Simulation summary

- RbMn3FeO8 (Cm, No. 8): HSE06 magnitude of the largest Fe magnetic moment within atomic spheres 3.98 Bohr magnetons, magnitude of the largest Mn magnetic moment within atomic spheres 2.63 Bohr magnetons, magnitude of the largest O magnetic moment within atomic spheres 0.23 Bohr magnetons
- Sr3FeGe2O9 (P-3m1, No. 164): HSE06 magnitude of the largest Fe magnetic moment within atomic spheres 3.62 Bohr magnetons
- Tl2Ba3SrCu2HgO10 (I4mm, No. 107): HSE06 magnitude of the largest Cu magnetic moment within atomic spheres 0.66 Bohr magnetons
- Sr4CrRuO8 (Cmmm, No. 65): HSE06 magnitude of the largest Cr magnetic moment within atomic spheres 2.31 Bohr magnetons, magnitude of the largest Ru magnetic moment within atomic spheres 1.53 Bohr magnetons, magnitude of the largest O magnetic moment within atomic spheres 0.13 Bohr magnetons
- GaNb4Se8 (F-43m): HSE06 magnitude of the largest Nb magnetic moment within atomic spheres 0.83 Bohr magnetons
- Mn3VCl8 (R-3m, No. 166): HSE06 magnitude of the largest Mn magnetic moment within atomic spheres 4.49 Bohr magnetons, magnitude of the largest V magnetic moment within atomic spheres 2.50 Bohr magnetons
- BiIn2Te4 (I4/m, No. 87): HSE06 magnitude of the largest Bi magnetic moment within atomic spheres 0.44 Bohr magnetons
- Y2MnFeO6 (P2_1/c, No. 14): HSE06 magnitude of the largest Fe magnetic moment within atomic spheres 3.95 Bohr magnetons, magnitude of the largest Mn magnetic moment within atomic spheres 3.29 Bohr magnetons
- Cs3Mn2SnBr9 (P-3m1, No. 164): HSE06 magnitude of the largest Mn magnetic moment within atomic spheres 4.53 Bohr magnetons
- NiPSe (P2_1/c, No. 14): HSE06 magnitude of the largest Ni magnetic moment within atomic spheres 0.90 Bohr magnetons
- PuTiF6 (P-1, No. 2): HSE06 magnitude of the largest Pu magnetic moment within atomic spheres 4.39 Bohr magnetons, magnitude of the largest Ti magnetic moment within atomic spheres 0.72 Bohr magnetons
- Ag3NiF7 (C2/m, No. 12): HSE06 magnitude of the largest Ni magnetic moment within atomic spheres 1.71 Bohr magnetons, magnitude of the largest Ag magnetic moment within atomic spheres 0.58 Bohr magnetons